Computed values

## Nb₂CoAl₃ in P6₃/mmc, (101̄0)-oriented surface, 4.4 Å slab
DFT (PBEsol) results
work function: 4.01 eV

## In₃AlN₄ in P3m1, zinc-on-indium substitution (ZnIn) (site 1 of 6), 1 in every 18 substituted
DFT (PBEsol) results
remark: doubtful
net magnetic moment of the simulation cell (spin only): 0.243 Bohr magnetons
maximum local spin moment: 0.040 Bohr magnetons